Crystal; Symmetry; System; Theory; Computed band gap [eV]
monoclinic ordered HfS₁.₄Se₀.₆; Cm, #8; free-standing 2D crystal, 2 ML; HISS; 2.02